{"compound": "ordered In0.5Al0.5P", "space_group": "P-4m2, no. 115", "system": "tin atom occupying an aluminum lattice site", "method": "DD-RSH-CAM", "remark": "a lower state may be missing; a charge may not be stable; this method missed its lab check on levels", "photoluminescence linewidth at 300 K for recombination of a valence-band hole with the defect in charge state 0 [eV]": 0.33}